Q: What does PET-MAD-S 1.6 (machine-learned potential) give for a neutral Zr vacancy (site 3 of 3) in Zr3CN2 (space group P-3m1) (36-atom cell, from the pure elements)?
A: The ΔEf is 3.10 eV.